- the insertion of SiF2 into H3Ge-Cl: r2SCAN (PySCF) binding energy of the complex 19.52 kJ/mol, insertion barrier 29.29 kJ/mol, reaction energy -196.69 kJ/mol
- insertion of AlCl into the H₃Si–PH₂ bond: HSE06 (PySCF) binding energy of the complex 12.98 kJ/mol, insertion barrier 77.88 kJ/mol, reaction energy -98.18 kJ/mol
- insertion of SiHF into the H₃Ge–NH₂ bond: MP2 (Psi4) binding energy of the complex 97.99 kJ/mol, insertion barrier -43.80 kJ/mol, reaction energy -285.46 kJ/mol
- the insertion of SiCl2 into H3Si-Cl: CCSD(T) at the basis limit binding energy of the complex 14.97 kJ/mol, insertion barrier 49.36 kJ/mol, reaction energy -146.61 kJ/mol
- insertion of Al(CH₃) into the H₃Si–PH₂ bond: CCSD(T) at the basis limit binding energy of the complex 11.58 kJ/mol, insertion barrier 50.76 kJ/mol, reaction energy -140.92 kJ/mol
- insertion of P(OH) into the H₃Si–NH₂ bond: OrbMol (a learned potential, on PBE0 structures) binding energy of the complex 65.86 kJ/mol, insertion barrier -61.47 kJ/mol, reaction energy -202.89 kJ/mol
- insertion of SiHCl into the H₃Si–NH₂ bond: MP2 (PySCF) binding energy of the complex 91.21 kJ/mol, insertion barrier -27.46 kJ/mol, reaction energy -209.44 kJ/mol
- insertion of SiH(SiH₃) into the H₃Si–PH₂ bond: ωB97M-V (PySCF, def2-TZVPD) binding energy of the complex 110.51 kJ/mol, insertion barrier -23.29 kJ/mol, reaction energy -225.31 kJ/mol
- insertion of AlCl into the F₃Si–NH₂ bond: MP2 (PySCF, basis: jun-cc-pV(Q+d)Z) binding energy of the complex 14.08 kJ/mol, insertion barrier 80.53 kJ/mol, reaction energy -77.58 kJ/mol
- the insertion of In(CH3) into H3Si-I: OrbMol (a learned potential, on PBE0 structures) binding energy of the complex 16.52 kJ/mol, insertion barrier 42.07 kJ/mol, reaction energy -103.39 kJ/mol
- insertion of GeH₂ into the H₃Si–NH₂ bond: CCSD(T) at the basis limit binding energy of the complex 78.87 kJ/mol, insertion barrier 4.39 kJ/mol, reaction energy -111.40 kJ/mol
- insertion of AlCl into the H₃Si–NHSiH₃ bond: ωB97M-V (PySCF, def2-TZVPD) binding energy of the complex 22.26 kJ/mol, insertion barrier 76.52 kJ/mol, reaction energy -103.36 kJ/mol
- the insertion of AlF into H3Si-OH: OrbMol (a learned potential, on PBE0 structures) binding energy of the complex 30.17 kJ/mol, insertion barrier 64.54 kJ/mol, reaction energy -100.86 kJ/mol
- insertion of SiHF into the H₃Si–OH bond: CCSD(T) at the basis limit binding energy of the complex 48.47 kJ/mol, insertion barrier -15.79 kJ/mol, reaction energy -208.81 kJ/mol
- the insertion of C(OH)2 into H3Si-PH2: MP2 (PySCF) binding energy of the complex 18.11 kJ/mol, insertion barrier 53.17 kJ/mol, reaction energy -127.33 kJ/mol
- insertion reaction Al(CH₃) + H₃Si–Br → H₃Si–Al(CH₃)–Br: CCSD(T) at the basis limit binding energy of the complex 10.45 kJ/mol, insertion barrier 28.01 kJ/mol, reaction energy -193.05 kJ/mol
- insertion of AlF into the H₃Si–NH₂ bond: HSE06 (Psi4) binding energy of the complex 22.74 kJ/mol, insertion barrier 58.98 kJ/mol, reaction energy -113.78 kJ/mol
- insertion of GaH into the H₃CH₂Si–PH₂ bond: OrbMol (a learned potential, on PBE0 structures) binding energy of the complex 4.72 kJ/mol, insertion barrier 145.23 kJ/mol, reaction energy -82.48 kJ/mol
- insertion of GeHF into the H₃Si–NH₂ bond: MP2 (Psi4) binding energy of the complex 74.36 kJ/mol, insertion barrier 37.63 kJ/mol, reaction energy -85.43 kJ/mol
- insertion of Al(SiH₃) into the H₃Si–OH bond: r2SCAN (Psi4) binding energy of the complex 51.02 kJ/mol, insertion barrier -27.96 kJ/mol, reaction energy -198.30 kJ/mol
- insertion of Al(CH₃) into the H₃Si–SH bond: CCSD(T) at the basis limit binding energy of the complex 14.08 kJ/mol, insertion barrier 44.45 kJ/mol, reaction energy -178.32 kJ/mol
- the insertion of Al(OH) into H3Si-F: OrbMol (a learned potential, on PBE0 structures) binding energy of the complex 12.79 kJ/mol, insertion barrier 69.80 kJ/mol, reaction energy -120.25 kJ/mol
- insertion of SiF(OH) into the Cl₃Si–PH₂ bond: HSE06 (Psi4) binding energy of the complex 3.54 kJ/mol, insertion barrier 58.86 kJ/mol, reaction energy -124.09 kJ/mol
- insertion of GaCl into the H₃Si–AsH₂ bond: CCSD(T) at the basis limit binding energy of the complex 14.76 kJ/mol, insertion barrier 134.60 kJ/mol, reaction energy -36.97 kJ/mol
- insertion of AlH into the H₃Si–OCH₃ bond: CCSD(T) at the basis limit binding energy of the complex 53.47 kJ/mol, insertion barrier -6.82 kJ/mol, reaction energy -165.51 kJ/mol
- insertion of AlF into the H₃Ge–OH bond: CCSD(T) (PySCF, jul-cc-pV(D+d)Z) binding energy of the complex 42.84 kJ/mol, insertion barrier 19.59 kJ/mol, reaction energy -175.94 kJ/mol
- insertion of AlH into the H₃Si–NHSiH₃ bond: ωB97M-V (PySCF, def2-TZVPD) binding energy of the complex 49.17 kJ/mol, insertion barrier 38.84 kJ/mol, reaction energy -158.54 kJ/mol
- insertion of CF₂ into the H₃Si–NH₂ bond: OrbMol (a learned potential, on PBE0 structures) binding energy of the complex -23.22 kJ/mol, insertion barrier 11.38 kJ/mol, reaction energy -161.16 kJ/mol
- the insertion of SiH(NH2) into H3Si-Cl: MP2 (Psi4) binding energy of the complex 7.40 kJ/mol, insertion barrier 29.57 kJ/mol, reaction energy -170.51 kJ/mol
- insertion of AlF into the H₃Sn–AsH₂ bond: ωB97M-V (PySCF, def2-TZVPD) binding energy of the complex 12.28 kJ/mol, insertion barrier 89.54 kJ/mol, reaction energy -81.34 kJ/mol
- insertion of AlI into the H₃Ge–SH bond: CCSD(T) at the basis limit binding energy of the complex 26.12 kJ/mol, insertion barrier 62.02 kJ/mol, reaction energy -165.70 kJ/mol
- insertion of AlF into the H₃Si–PH₂ bond: OrbMol (a learned potential, on PBE0 structures) binding energy of the complex 12.44 kJ/mol, insertion barrier 174.96 kJ/mol, reaction energy -67.69 kJ/mol